According to r2SCAN, NbH2 on ZnO(0001) has an interfacial energy of -1.44 J m⁻².
At the HSE06 level, Ga-doped WSi2(110)/Si(111) interface (Ga on Si site) (1.95×10¹⁴ cm⁻²) (remark: a nearly equal site gives another shift; the contact is strongly strained; an idealized interface; the same calculation in r2SCAN failed its lab check) shows an E_seg (from bulk Si) of -0.91 eV, an E_seg (relative to bulk WSi2) of -0.66 eV and a partition energy ΔE_part (WSi2 − Si) of -0.26 eV.
According to r2SCAN with HSE06 band edges, the IrSn2/AlGaN2(0001) interface (remark: this method failed its lab check) has an E_c − E_F at the interface of 1.73 eV and an E_F − E_v at the interface of 2.45 eV.
At the r2SCAN+rVV10 level, orthorhombic BaSiN2(010) with a TaN(10-11) [P-62m] overlayer (remark: this method failed a lab check: work of separation) shows an ideal work of separation of 0.66 J m⁻².
According to r2SCAN+rVV10 with HSE06 band edges, cubic CuI(110)/cubic InAs(110), fit 2 (remark: this method missed its lab check) has a barrier height for holes going from CuI to InAs of -0.09 eV and a barrier height for electrons going from InAs to CuI of 2.17 eV.
According to r2SCAN+rVV10, orthorhombic GdScO3(110) with a hexagonal BeO(0001)A overlayer has an ideal work of separation of 2.02 J m⁻², a shortest distance across the interface of 1.61 angstrom and an interfacial dipole of 1.31 eV.
According to r2SCAN+rVV10, orthorhombic VB(010) with a tetragonal TiAl(110) overlayer has an ideal work of separation of 4.57 J m⁻², a shortest distance across the interface of 2.34 angstrom and a contact potential difference V_CPD of 0.23 eV.
According to r2SCAN+rVV10 with HSE06 band edges, the hexagonal MoN(10-10)/orthorhombic InVO4(011) interface (remark: this method failed a lab check: a barrier's change between two metals on one substrate) has an E_c − E_F at the interface of 0.80 eV and an E_F − E_v at the interface of 3.85 eV.
According to HSE06 + spin-orbit coupling, the Zn0.8125Mg0.1875O/Zn0.9375Mg0.0625O interface, strained to GaN (0001) has a barrier height for electrons going from Zn0.8125Mg0.1875O to Zn0.9375Mg0.0625O of -0.164 eV, a calculated bandgap of Zn0.8125Mg0.1875O of 2.844 eV and a calculated bandgap of Zn0.9375Mg0.0625O of 2.592 eV.
According to r2SCAN+rVV10 with HSE06 band edges, tetragonal InGaP2(112) [zincblende (110)]/cubic HoAuSn(110) (remark: 4f levels left out) has a barrier height for holes going from InGaP2 to HoAuSn of -1.10 eV and a barrier height for electrons going from HoAuSn to InGaP2 of 0.64 eV.
According to r2SCAN, C incorporated on Ge or Si sites at the boundary between the Si0.5Ge0.5 layer and the underlying Si(110) (1.19×10¹⁴ cm⁻²) (remark: the alloy is an ordered stand-in) has an E_seg (from bulk Si) of -0.09 eV, an E_seg (relative to bulk Si0.5Ge0.5) of -0.14 eV, a partition energy ΔE_part (Si0.5Ge0.5 − Si) of 0.06 eV and a change in ΔE_v and ΔE_c (Si0.5Ge0.5 − Si) of 0.00 eV.
At the r2SCAN+rVV10 with dielectric-dependent hybrid r2SCAN band edges level, hexagonal InN(11-20)/tetragonal BaTiO3(110) (remark: this method missed its lab check) shows a barrier height for holes going from InN to BaTiO3 of 1.75 eV and a barrier height for electrons going from BaTiO3 to InN of -1.12 eV.
According to r2SCAN+rVV10 with HSE06 band edges, the cubic Ta(110)/tetragonal ZnSnP2(110) interface (remark: this method failed a lab check: a barrier's change between two metals on one substrate) has an E_c − E_F at the interface of 1.05 eV and an E_F − E_v at the interface of 0.67 eV.
According to r2SCAN+rVV10 with HSE06 band edges, cubic PbTe(100)/hexagonal CdSe(11-20) has a barrier height for holes going from PbTe to CdSe of 0.99 eV.
At the r2SCAN+rVV10 level, cubic MgCu2(100) with a tetragonal Mo5Si3(100) overlayer shows an ideal work of separation of 3.26 J m⁻², a shortest distance across the interface of 2.18 angstrom and a contact potential difference V_CPD of -0.10 eV.
According to r2SCAN+rVV10, rhombohedral LiNbO3(11-20) with a hexagonal La(0001) overlayer (remark: this method failed a lab check: work of separation) has an ideal work of separation of 2.12 J m⁻².
According to r2SCAN+rVV10, Ni(001) on Zr-ended SrZrO3(010) (orthorhombic perovskite structure) (remark: this method failed a lab check: a work of adhesion's change between two substrates) has an ideal work of separation of 1.76 J m⁻², an adhesion work (no more than twice the surface energy of the metal) of 1.76 J m⁻² and a Young's contact angle of 113 deg.
At the r2SCAN+rVV10 level, orthorhombic GeS(100) with an orthorhombic VB(001) overlayer (remark: this method failed a lab check: work of separation) shows an ideal work of separation of 2.11 J m⁻².
According to r2SCAN, Zr-for-Ni substitution at the NiSi2/Si interface, NiSi2(110) ∥ Si(110) (1.59×10¹⁴ cm⁻²) (remark: another sort of site lies lower; an idealized interface; this method failed its lab check) has an electron Schottky barrier height of 0.16 eV and a valence-band Schottky barrier of 0.62 eV.
According to r2SCAN+rVV10 with HSE06 band edges, the interface between Ni(111) and PbO(001) has an E_c − E_F at the interface of 0.75 eV. When Ni on PbO is measured, the Schottky barrier for electrons is 0.96 eV (300 K, n-type).
According to r2SCAN+rVV10, the interface between NiAl(110) and GaN(10−10) has a separation between the metal and substrate slabs of 2.00 angstrom.
At the r2SCAN+rVV10 with HSE06 band edges level, monolayer PtTe2 in contact with Pd(110) (remark: this method failed a lab check: a barrier's change between two contacts, against spectra) shows an E_c − E_F at the interface of 1.037 eV and an E_F − E_v at the interface of -0.386 eV.
According to r2SCAN+rVV10, the interface between Zr(0001) and Ti-ended TiB2(0001) has an ideal work of separation of 4.23 J m⁻², an adhesion work (no more than twice the surface energy of the metal) of 3.90 J m⁻², a Young's contact angle of 0 deg and a separation between the metal and substrate slabs of 2.60 angstrom.
According to dielectric-dependent PBE0, amorphous Al0.7B0.3O0.91N0.39 on GaN (remark: a learned potential made the glass) has a calculated band gap of the dielectric of 6.431 eV.